compound & system & method & remark & result \\
\hline
c-Ge (Fd-3m) at a substitutional Cd doping level of 6.8×10²⁰ cm⁻³ (atomic fraction 1.56%) & periodic dopants in charge state q = 0, undoped lattice parameters from r2SCAN, w/o SOC, CB edge taken as E$_{c}$(L) & HSE06 on r2SCAN geometries & not checked against measurements & Γ-valley energy relative to the conduction band minimum in the undoped host -0.042 eV; doping-induced change in the conduction valley offset E$_{Γ}$ − E$_{c}$ 0.003 eV; position of the conduction band's Δ minimum (k = 0.81 ΓX) with respect to E$_{c}$ before doping 0.322 eV; change from undoped to doped in the band-edge-referenced energy of the conduction valley 0.81 of the way from the zone centre to X -0.001 eV \\
heavily Se-doped GaAlAs$_{2}$ (P-4m2) with 3.12% substitution on the As sublattice (6.8×10²⁰ cm⁻³) & ordered alloy, periodic dopants in charge state q = 0, undoped lattice parameters from r2SCAN, w/o SOC & LAK on r2SCAN geometries & not checked against measurements & Γ-valley energy relative to the conduction band minimum in the undoped host 0.143 eV; doping-induced change in the conduction valley offset E$_{Γ}$ − E$_{c}$ -0.010 eV; energy of the conduction valley at 0.94 of the way from Γ to M relative to the band edge in the undoped host 0.248 eV; doped-minus-undoped energy of the conduction valley at 0.94 of the way from Γ to M relative to the conduction band edge 0.025 eV \\
heavily Se-doped GaAlAs$_{2}$ (P-4m2) with 1.56% substitution on the As sublattice (3.4×10²⁰ cm⁻³) & ordered alloy, periodic dopants in charge state q = 0, undoped lattice parameters from r2SCAN, w/o SOC & TASK on r2SCAN geometries & not checked against measurements & Γ-valley energy relative to the conduction band minimum in the undoped host 0.161 eV; doping-induced change in the conduction valley offset E$_{Γ}$ − E$_{c}$ -0.009 eV; energy of the conduction valley at 0.94 of the way from Γ to M relative to the band edge in the undoped host 0.354 eV; doped-minus-undoped energy of the conduction valley at 0.94 of the way from Γ to M relative to the conduction band edge 0.011 eV \\